First-principles data

BaAg2SiSe2S2 (Fmm2) by PBEsol (remark: doubtful: the cell and its end members may not have kept one structure) → ΔH_mix relative to BaAg2SiSe4 (I-42m) and BaAg2SiS4 (I-42m) 6.969 meV atom⁻¹